Crystal	Space group	Case	Method	Average DOS within approximately ±0.4 eV of the Fermi level [states/eV per atom]
RhIn₄	P2/m, monoclinic	neutral antisite In on the Rh sublattice (InRh), 30-atom cell	HSE06 hybrid DFT	0.410
PdAuBi6	R-3	neutral Au-on-Pd antisite, 32-atom cell	HSE06 hybrid DFT	0.438